DFT results

trigonal Cu2CaS2 in P-3m1, No. 164 / phonons at Γ and the response to a field (r2SCAN+rVV10) / static permittivity, as AMSET was given it: 12.1 / polar phonon's effective energy: 38 meV
tetragonal AuK5I4 in I4/mmm, No. 139 / phonons at Γ and the response to a field (r2SCAN+rVV10) / static permittivity, as AMSET was given it: 5.1 / polar phonon's effective energy: 16 meV
Tl2HfTe3 in P21/m, temperature: 600, carriers: electrons, doping: 19 / phonons at Γ and the response to a field (r2SCAN+rVV10) / static permittivity, as AMSET was given it: 28.1 / polar phonon's effective energy: 14 meV
TlPt2Se3 in P-3m1 / phonons at Γ and the response to a field (r2SCAN+rVV10) / static permittivity, as AMSET was given it: 23.1 / polar phonon's effective energy: 12 meV
monoclinic Au2TeS in Cm, No. 8 / phonons at Γ and the response to a field (r2SCAN) / static permittivity, as AMSET was given it: 13.4 / polar phonon's effective energy: 23 meV
trigonal MoTeSe in P-3m1, No. 164 / phonons at Γ and the response to a field (r2SCAN+rVV10) / static permittivity, as AMSET was given it: 15.2 / polar phonon's effective energy: 29 meV
Ag2MgGeTe4 in I-42m / phonons at Γ and the response to a field (r2SCAN) / static permittivity, as AMSET was given it: 12.4 / polar phonon's effective energy: 22 meV
LiZn2GaS4 in I-42m / phonons at Γ and the response to a field (r2SCAN) / static permittivity, as AMSET was given it: 7.9 / polar phonon's effective energy: 43 meV
orthorhombic MgSiAsP in I212121, No. 24 / phonons at Γ and the response to a field (r2SCAN) / static permittivity, as AMSET was given it: 10.5 / polar phonon's effective energy: 49 meV
MoTeS in P-3m1 / phonons at Γ and the response to a field (r2SCAN+rVV10) / static permittivity, as AMSET was given it: 15.1 / polar phonon's effective energy: 25 meV
rhombohedral In3ScS6 in R3, No. 146 / phonons at Γ and the response to a field (r2SCAN+rVV10) / static permittivity, as AMSET was given it: 19.2 / polar phonon's effective energy: 38 meV
GaAlSb2 in I-42d / phonons at Γ and the response to a field (r2SCAN+rVV10) / static permittivity, as AMSET was given it: 13.4 / polar phonon's effective energy: 31 meV
monoclinic RbZnSO4Cl in P21/c, No. 14 / phonons at Γ and the response to a field (r2SCAN) / static permittivity, as AMSET was given it: 5.7 / polar phonon's effective energy: 27 meV
monoclinic Sn2Cd2AsP3 in C2, No. 5 / phonons at Γ and the response to a field (r2SCAN+rVV10) / static permittivity, as AMSET was given it: 14.1 / polar phonon's effective energy: 35 meV
InGeTe3 in R-3, temperature: 600, bands: hse06, carriers: electrons, doping: 19 / phonons at Γ and the response to a field (r2SCAN+rVV10) / static permittivity, as AMSET was given it: 17.9 / polar phonon's effective energy: 16 meV
tetragonal BeCu2GeSe4 in I-4, No. 82, temperature: 600, bands: hse06, carriers: electrons, doping: 19 / phonons at Γ and the response to a field (r2SCAN) / static permittivity, as AMSET was given it: 12.3 / polar phonon's effective energy: 34 meV